Calculated properties

SOGGA gives Mo_Ta^0 in Ta2Mo3 [I4/mmm] (25-atom supercell, Mo-rich conditions) (remark: doubtful: it includes the strain energy of another functional's geometry) a ΔEf of -0.03 eV.
HSE06 hybrid DFT predicts that Sb_Sn (next to 4 Hf, 4 Nb and 1 Zr) in HfZrNb2Sn2 [I4mm] (site fraction 1/10) has a substitutional energy of -0.70 eV.
vdW-DF2 gives V_O^0 (next to 4 Bi) in BaBi4O6Cl2 [I4/mmm] (26-atom supercell, referenced to the pure elements) (remark: doubtful: it includes the strain energy of another functional's geometry) a ΔEf of 3.71 eV.
DFT (PBEsol) predicts that ordered Sr2Al0.5Ga2.5 [Amm2] (remark: doubtful: the cell and its end members may not have kept one structure) has a mixing enthalpy with respect to Cmcm Sr2Ga3 and Cmcm Sr2Al3 of -4.673 meV per atom.
HSE06 hybrid DFT predicts that BaLaAl2Ge2 [P-3m1] (remark: doubtful: it includes the strain energy of another functional's geometry) has a formation energy from the elements of -0.65 eV/atom.
DFT (PBEsol) gives Cl substituting for Te in Zr2N2Te [P63/mmc] (1 in 6) a density of states within about 0.4 eV of the Fermi energy of 0.113 states/eV per atom.
DFT (PBEsol) predicts that the (11-20) surface plane of BaMnWO6 [P312] (7.6-Å-thick slab) has an electron affinity of 4.82 eV.
r2SCAN meta-GGA predicts that Au_Pd (site 1 of 3) in PtPd5Ag4 [P4/mmm] (site fraction 1/20) (remark: doubtful: a missing or small moment may come from starting with too little spin, or none) has a density of states within about 0.4 eV of the Fermi energy of 0.726 states/eV per atom.
OFR2 gives La_i^0 in LaPt3Al2 [Cmcm] (24-atom supercell, referenced to the pure elements) (remark: doubtful: it includes the strain energy of another functional's geometry) a ΔEf of 1.44 eV.
DFT-LDA gives a neutral Cu vacancy in Cu2MoSe4 [I-42m] (35-atom cell, from the pure elements) a ΔEf of 1.36 eV.
r2SCAN meta-GGA gives Sb_Ge (site 1 of 3) in SrGe2O5 [P-1] (site fraction 1/8) a lattice parameter a of 5.671 Å, a unit cell dimension b of 5.680 Å, a lattice parameter c of 7.065 Å, an average nearest-neighbor distance at the 6-coordinate dopant site of 2.082 Å and a lattice volume change on a per-atom basis of 4.529 %.
HSE06 hybrid DFT predicts that a slab cut parallel to the (110) plane of BaSr2Zn (about 8 Å thick, orientation given in the ordered crystal's axes, with calcium in place of the outermost barium) (remark: doubtful) has a density of states within about 0.2 eV of the Fermi energy of 0.960 states/eV per atom.